Calculated properties

[r²SCAN+rVV10] 0.25 ML O(hcp)/Ru(0001)-(2×2), surface Ru atom (bonded to O and 9 Ru, and to C of the adsorbate; 1.1 Å below the adsorbate-free surface's top heavy atom; one of 2 alike) beside intact adsorbed CF, coverage 0.99 per nm² (remark: at best metastable, as a reacted form is lower): bond length Ru-O = 2.04 Å, shortest bond length Ru-Ru = 2.60 Å, longest bond length Ru-Ru = 2.83 Å, bond length Ru-C (to the adsorbate) = 2.00 Å